Computed values

We ran optB88-vdW on GaTi3O6 (space group #146) (remark: doubtful: it includes the strain energy of another functional's geometry) and found that its mixing enthalpy with respect to R-3c Ga2O3 and R-3c Ti2O3 is 69.78 meV atom⁻¹.

When Ga3TiO6 (space group #146) is calculated with optB88-vdW (remark: doubtful: it includes the strain energy of another functional's geometry), the mixing enthalpy with respect to R-3c Ga2O3 and R-3c Ti2O3 is 66.73 meV atom⁻¹.